Calculated properties

When Bi impurity in cubic ScAl [Pm-3m, #221] (chemical potentials bounded by the elemental phases or spontaneous vacancy formation, competing compounds not considered) is calculated with optB86b-vdW on r²SCAN geometries (remark: the same calculation in r2SCAN missed its lab check; may not be converged with the cell's size; this route is in doubt), the activation energy for Sc-vacancy-mediated diffusion at equilibrium under Sc-rich conditions, referenced to the most stable site is 4.24 eV and the activation energy for Sc-vacancy-mediated diffusion at equilibrium under Al-rich conditions, referenced to the most stable site is 1.39 eV.